Computed values

Formula  Symmetry  System  Method  Remark  Result
Mg2AgGaS4  I-42m  (100) surface, 14.2 Å film  DFT-PBEsol  -  CBM depth below vacuum 4.82 eV
Mo2Ti  -  film, in (110) orientation,, approx. thickness 11 Å, Ta instead of the outermost Ti  SOGGA  -  workfunction 4.65 eV
RhNbO4  P2/c  (010) surface, 17.1 Å film  DFT (LDA)  -  CBM depth below vacuum 6.24 eV
CaCu2Si  R-3m  -  DFT-PBEsol  -  cell volume per atom 17.6 A^3/atom
SnTe4Y2  C2/m, monoclinic  -  DFT-PBEsol  -  hole eff. mass (directional harmonic avg.) 0.452 m₀; Hill-averaged shear modulus G_H 16.42 GPa; Hill Young's modulus E_H 42.16 GPa; Poisson's ratio (Voigt–Reuss–Hill average) 0.284; isotropic aggregate V_P 3.117 km s⁻¹
CuLaMgZn  F-43m, cubic  V_Mg⁰ center, cell size N_atoms = 32  DFT-PBEsol  -  N(E) within ~0.4 eV of E_F 0.532 states/eV per atom
Al3Fe3Mn2(010) surface  Immm, orthorhombic  9.9 Å thick  DFT-PBEsol  doubtful  workfunction 4.95 eV
Au3Ga2Pd3  P-62m, hexagonal  -  DFT-r2SCAN  -  unit-cell edge length a 7.042 Å; cell length c 2.946 Å; density 13.77 g/cm³; avg. NN distance r_NN 2.661 Å; shortest interatomic distance 2.604 Å
YAuBi2  C2/m  neutral Au vacancy, 32-atom cell, from the pure elements  DFT-HSE06  doubtful: it includes the strain energy of another functional's geometry  energy of formation 0.48 eV
Hf2N4Zr3  P-3m1, trigonal  V_Zr⁰ center (6-fold site), 36-atom supercell, referenced to the pure elements  DFT-HSE06  doubtful: it includes the strain energy of another functional's geometry  energy of formation 2.20 eV
Os4Si3Ge  R3  -  DFT-r2SCAN  -  cell volume per atom 13.8 A^3/atom
SSnTe  R3m, rhombohedral  Ga_Sn center (3-fold site), 1/8 substitution  MACE-MPA-0 (machine-learned potential)  -  substitution energy E_sub -0.04 eV
MgIr2Sn2  -  (10-10) film, about 12 Å thick (on the ordered crystal's own axes), with Pt for the outermost Ir  DFT-HSE06  -  N(E) within ~0.2 eV of E_F 0.335 states/eV per atom
AlAsIn5N5  P1, triclinic  -  r2SCAN+D3(BJ)  -  N(E) within ~0.4 eV of E_F 0.061 states/eV per atom
AuMoV2(110) surface  P4/mmm, tetragonal  11.0 Å thick  WC  -  workfunction 4.72 eV
AgInSn2Te4  P2/m, monoclinic  Ag_i⁰ center, cell size N_atoms = 32  DFT-r2SCAN  -  N(E) within ~0.4 eV of E_F 0.346 states/eV per atom